Computed values

| Compound | Space group | Case | Functional | Result |
|---|---|---|---|---|
| KLaO2 | R-3m | - | PBE | net magnetic moment 0.0 μB/atom |
| Cu3VS4 | I-42m | - | r2SCAN+rVV10 | formation energy -0.6 eV/atom |
| SeBr2 | Pnn2 | - | r2SCAN+D4 | density 4.23 g/cm³; energy above competing phases 90 meV/atom |
| NaMnF4 | C2/m | double counting: following, kelvin: 600 | PBEsol+DMFT at 600 K, paramagnetic | paramagnet's gap by DMFT 3.2 eV; paramagnet's largest lasting local moment along one axis by DMFT 3.9 μB; largest instantaneous local moment along one axis by DMFT 3.98 μB |